DFT results

1. SiH4 adsorbed on the Co/Si-terminated (100) surface of CoSi precovered with 0.6 iPr-dad per nm², 1.56 nm² cell, iPr-dad: 1,4-diisopropyl-1,4-diazabutadiene: rev-vdW-DF2 (remark: an adsorbed state may be short-lived) shortest bond from adsorbate Si to surface Co 2.31 Å, shortest bond from adsorbate H to surface Co 1.51 Å, longest Si-H bond length within the adsorbate 1.86 Å